DFT results

| Crystal | Space group | Theory | Bulk over shear modulus | Longitudinal sound speed [km/s] | Transverse sound speed [km/s] | Mean sound speed [km/s] | Debye temperature [K] | Minimum lattice thermal conductivity [W/(m K)] |
|---|---|---|---|---|---|---|---|---|
| Tl2PdSe2 | Pbam, no. 55 | r2SCAN+rVV10 | 3.89 | 2.56 | 1.12 | 1.27 | 128 | 0.31 |
| RbVOF3 | Pbam, no. 55 | r2SCAN+U | 1.89 | 4.08 | 2.27 | 2.53 | 299 | 0.75 |